Computed values

We ran one-shot HSE06 on r²SCAN+rVV10 orbitals and geometries on a free-standing Hf0.5Zr0.5O2 slab (parent phase: antipolar orthorhombic Pbca, orientation: (001), cation layers: 6) (indexing cell 10.0 × 5.2 × 5.1 Å, Hf–Zr alternating-plane order, bare faces, 2 Gd-for-Hf and 1 O vacancy per 53 Å² cell, dopants in the second cation layer from the surface) (remark: the same calculation in r2SCAN+rVV10 missed its lab check; includes a lasting rearrangement of the host; the doped film is only metastable with the dopants in the middle; includes a rearrangement of a face with the dopants in the middle) and found that its seg. energy w.r.t. mid-slab (favorable if negative) is -0.607 eV per Gd.
When Sn replacing Mg in MgZnO2 in Pmc21 (ordered alloy) is calculated with hybrid DFT (HSE06) (remark: a charge may not be stable; the host's gap may be too narrow), the double donor level (1+/2+) above Ev is 2.88 eV, the double donor level (1+/2+) below Ec is 0.98 eV, the donor level (0/1+) above Ev is 3.01 eV and the donor level (0/1+) below Ec is 0.86 eV.
We ran PBE0-D3(BJ)/SMD//B3LYP-D4 with 12 explicit outer waters on the aqueous equilibrium [TeO2(OH)(H2O)]⁻ ⇌ [TeO3]²⁻ + H2O + H⁺ (remark: the same calculation in ωB97M-V/SMD missed its lab check; the method's mean absolute error on like measurements is 2.2 log units) and found that its acid ionization constant (pK_a) at 25 °C is 8.7.
When a Ga atom (bonded to 4 O; 3.87 Å from the defect) at an O vacancy with one H 2.1 Å away (charge -1; as H on metal; the missing O was bonded to 1 Ga and 2 Zn; the metals nearest to the vacant site are Zn at 1.4 Å, Ga at 1.6 Å, Zn at 2.8 Å, Zn at 3.4 Å and Zn at 3.6 Å) in amorphous InGaZnO4 is calculated with LAK on r²SCAN geometries (remark: such values missed their lab check; a learned potential made the glass; metals trap two of the electrons, and in HSE06 such forms are almost never as stable as charge +1), the C_Q(⁷¹Ga) is -12.3 MHz.